r2SCAN meta-GGA run on O8PuS2Tl in C2/m, no. 12 finished: sizes of spin moments (with spin-orbit coupling, Pu) = 4.34 μB, net spin moment (with spin-orbit coupling) = 4.87 μB per formula unit
r2SCAN+U run on YCr4Cm3O12 in Pm finished: sizes of spin moments (with spin-orbit coupling, Cr) = 2.37 μB, sizes of spin moments (with spin-orbit coupling, Cm) = 6.19 μB, net spin moment (with spin-orbit coupling) = 6.83 μB per formula unit